Computed values

* 1 ML H(fcc)/Ru(0001), surface Ru atom (bonded to 9 Ru, and to F of the adsorbate; level with the adsorbate-free surface's top heavy atom) beside adsorbed atomic F, adsorbed at an areal density of 0.99/nm²: r2SCAN+rVV10 (remark: at best metastable, as a reacted form is lower) shortest bond length Ru-Ru 2.63 Å, longest bond length Ru-Ru 2.71 Å, bond length Ru-F (to the adsorbate) 1.99 Å